Simulation summary

tetragonal Nb4NiP (space group P4/mcc) | r2SCAN | one-dimensional r.m.s. amplitude of vibration of niobium atoms at 298 K: 0.062 angstrom | one-dimensional r.m.s. amplitude of vibration of nickel atoms at 298 K: 0.060 angstrom | one-dimensional r.m.s. amplitude of vibration of phosphorus atoms at 298 K: 0.065 angstrom
Ba3Lu4O9 (space group R3) | r2SCAN | one-dimensional r.m.s. amplitude of vibration of barium atoms at 298 K: 0.123 angstrom | one-dimensional r.m.s. amplitude of vibration of lutetium atoms at 298 K: 0.066 angstrom | one-dimensional r.m.s. amplitude of vibration of oxygen atoms at 298 K: 0.100 angstrom
orthorhombic CoSO4 (space group Pnma) | r2SCAN+U | one-dimensional r.m.s. amplitude of vibration of cobalt atoms at 298 K: 0.089 angstrom | one-dimensional r.m.s. amplitude of vibration of sulfur atoms at 298 K: 0.071 angstrom | one-dimensional r.m.s. amplitude of vibration of oxygen atoms at 298 K: 0.094 angstrom
tetragonal KMnAs (space group P4/nmm) | r2SCAN+rVV10 | one-dimensional r.m.s. amplitude of vibration of potassium atoms at 298 K: 0.125 angstrom | one-dimensional r.m.s. amplitude of vibration of manganese atoms at 298 K: 0.099 angstrom | one-dimensional r.m.s. amplitude of vibration of arsenic atoms at 298 K: 0.096 angstrom
cubic SnV4S8 (space group F-43m) | r2SCAN | one-dimensional r.m.s. amplitude of vibration of tin atoms at 298 K: 0.079 angstrom | one-dimensional r.m.s. amplitude of vibration of vanadium atoms at 298 K: 0.084 angstrom | one-dimensional r.m.s. amplitude of vibration of sulfur atoms at 298 K: 0.086 angstrom
orthorhombic BaAuSeF (space group Cmme) | r2SCAN | one-dimensional r.m.s. amplitude of vibration of barium atoms at 298 K: 0.108 angstrom | one-dimensional r.m.s. amplitude of vibration of gold atoms at 298 K: 0.143 angstrom | one-dimensional r.m.s. amplitude of vibration of selenium atoms at 298 K: 0.121 angstrom | one-dimensional r.m.s. amplitude of vibration of fluorine atoms at 298 K: 0.122 angstrom
rhombohedral Cs4KLiFe2F12 (space group R-3m) | r2SCAN+U | one-dimensional r.m.s. amplitude of vibration of cesium atoms at 298 K: 0.143 angstrom | one-dimensional r.m.s. amplitude of vibration of potassium atoms at 298 K: 0.112 angstrom | one-dimensional r.m.s. amplitude of vibration of lithium atoms at 298 K: 0.148 angstrom | one-dimensional r.m.s. amplitude of vibration of iron atoms at 298 K: 0.103 angstrom | one-dimensional r.m.s. amplitude of vibration of fluorine atoms at 298 K: 0.152 angstrom
monoclinic SrCuSbOSe2 (space group P21/m) | r2SCAN | one-dimensional r.m.s. amplitude of vibration of strontium atoms at 298 K: 0.102 angstrom | one-dimensional r.m.s. amplitude of vibration of copper atoms at 298 K: 0.136 angstrom | one-dimensional r.m.s. amplitude of vibration of antimony atoms at 298 K: 0.113 angstrom | one-dimensional r.m.s. amplitude of vibration of oxygen atoms at 298 K: 0.100 angstrom | one-dimensional r.m.s. amplitude of vibration of selenium atoms at 298 K: 0.103 angstrom
hexagonal La2Si3O9 (space group P63/m) | r2SCAN | one-dimensional r.m.s. amplitude of vibration of lanthanum atoms at 298 K: 0.089 angstrom | one-dimensional r.m.s. amplitude of vibration of silicon atoms at 298 K: 0.077 angstrom | one-dimensional r.m.s. amplitude of vibration of oxygen atoms at 298 K: 0.104 angstrom
CaTi2O4-type MgCr2O4 | r2SCAN+U | one-dimensional r.m.s. amplitude of vibration of magnesium atoms at 298 K: 0.090 angstrom | one-dimensional r.m.s. amplitude of vibration of chromium atoms at 298 K: 0.053 angstrom | one-dimensional r.m.s. amplitude of vibration of oxygen atoms at 298 K: 0.067 angstrom
orthorhombic ScRhSi2 (space group Pnma) | r2SCAN | one-dimensional r.m.s. amplitude of vibration of scandium atoms at 298 K: 0.070 angstrom | one-dimensional r.m.s. amplitude of vibration of rhodium atoms at 298 K: 0.060 angstrom | one-dimensional r.m.s. amplitude of vibration of silicon atoms at 298 K: 0.069 angstrom
TiCr2 (space group Fd-3m) | r2SCAN | one-dimensional r.m.s. amplitude of vibration of titanium atoms at 298 K: 0.064 angstrom | one-dimensional r.m.s. amplitude of vibration of chromium atoms at 298 K: 0.061 angstrom
orthorhombic K2PdSe2 (space group Immm) | r2SCAN+rVV10 | one-dimensional r.m.s. amplitude of vibration of potassium atoms at 298 K: 0.140 angstrom | one-dimensional r.m.s. amplitude of vibration of palladium atoms at 298 K: 0.099 angstrom | one-dimensional r.m.s. amplitude of vibration of selenium atoms at 298 K: 0.112 angstrom
hexagonal Er3BeCrS7 (space group P63) | r2SCAN | one-dimensional r.m.s. amplitude of vibration of erbium atoms at 298 K: 0.088 angstrom | one-dimensional r.m.s. amplitude of vibration of beryllium atoms at 298 K: 0.094 angstrom | one-dimensional r.m.s. amplitude of vibration of chromium atoms at 298 K: 0.075 angstrom | one-dimensional r.m.s. amplitude of vibration of sulfur atoms at 298 K: 0.085 angstrom
trigonal ZrRuI6 (space group P31m) | r2SCAN+rVV10 | one-dimensional r.m.s. amplitude of vibration of zirconium atoms at 298 K: 0.124 angstrom | one-dimensional r.m.s. amplitude of vibration of ruthenium atoms at 298 K: 0.118 angstrom | one-dimensional r.m.s. amplitude of vibration of iodine atoms at 298 K: 0.148 angstrom
triclinic Cu2Mg(PO4)2 (space group P1) | r2SCAN | one-dimensional r.m.s. amplitude of vibration of copper atoms at 298 K: 0.087 angstrom | one-dimensional r.m.s. amplitude of vibration of magnesium atoms at 298 K: 0.083 angstrom | one-dimensional r.m.s. amplitude of vibration of phosphorus atoms at 298 K: 0.068 angstrom | one-dimensional r.m.s. amplitude of vibration of oxygen atoms at 298 K: 0.087 angstrom
orthorhombic BaGdAgS3 (space group Cmcm) | r2SCAN+rVV10 | one-dimensional r.m.s. amplitude of vibration of silver atoms at 298 K: 0.111 angstrom | one-dimensional r.m.s. amplitude of vibration of barium atoms at 298 K: 0.110 angstrom | one-dimensional r.m.s. amplitude of vibration of gadolinium atoms at 298 K: 0.086 angstrom | one-dimensional r.m.s. amplitude of vibration of sulfur atoms at 298 K: 0.094 angstrom
orthorhombic AsPO5 (space group P212121) | r2SCAN | one-dimensional r.m.s. amplitude of vibration of arsenic atoms at 298 K: 0.054 angstrom | one-dimensional r.m.s. amplitude of vibration of phosphorus atoms at 298 K: 0.057 angstrom | one-dimensional r.m.s. amplitude of vibration of oxygen atoms at 298 K: 0.077 angstrom
tetragonal YZn12 (space group I4/mmm) | r2SCAN | one-dimensional r.m.s. amplitude of vibration of yttrium atoms at 298 K: 0.075 angstrom | one-dimensional r.m.s. amplitude of vibration of zinc atoms at 298 K: 0.103 angstrom
cubic ordered In0.125Ga0.875As (space group F-43m) | r2SCAN | one-dimensional r.m.s. amplitude of vibration of indium atoms at 298 K: 0.099 angstrom | one-dimensional r.m.s. amplitude of vibration of gallium atoms at 298 K: 0.094 angstrom | one-dimensional r.m.s. amplitude of vibration of arsenic atoms at 298 K: 0.087 angstrom
rhombohedral Zn3B7O13F (space group R3c) | r2SCAN | one-dimensional r.m.s. amplitude of vibration of zinc atoms at 298 K: 0.076 angstrom | one-dimensional r.m.s. amplitude of vibration of boron atoms at 298 K: 0.062 angstrom | one-dimensional r.m.s. amplitude of vibration of oxygen atoms at 298 K: 0.065 angstrom | one-dimensional r.m.s. amplitude of vibration of fluorine atoms at 298 K: 0.097 angstrom
rhombohedral SrGe2P2 (space group R-3m) | r2SCAN+rVV10 | one-dimensional r.m.s. amplitude of vibration of strontium atoms at 298 K: 0.091 angstrom | one-dimensional r.m.s. amplitude of vibration of germanium atoms at 298 K: 0.095 angstrom | one-dimensional r.m.s. amplitude of vibration of phosphorus atoms at 298 K: 0.086 angstrom
monoclinic Ca2V3O8 (space group C2/m) | r2SCAN+U | one-dimensional r.m.s. amplitude of vibration of calcium atoms at 298 K: 0.079 angstrom | one-dimensional r.m.s. amplitude of vibration of vanadium atoms at 298 K: 0.071 angstrom | one-dimensional r.m.s. amplitude of vibration of oxygen atoms at 298 K: 0.082 angstrom
CNGS (Ca3Ga3NbSi2O14) | r2SCAN | one-dimensional r.m.s. amplitude of vibration of calcium atoms at 298 K: 0.124 angstrom | one-dimensional r.m.s. amplitude of vibration of gallium atoms at 298 K: 0.080 angstrom | one-dimensional r.m.s. amplitude of vibration of niobium atoms at 298 K: 0.074 angstrom | one-dimensional r.m.s. amplitude of vibration of silicon atoms at 298 K: 0.080 angstrom | one-dimensional r.m.s. amplitude of vibration of oxygen atoms at 298 K: 0.105 angstrom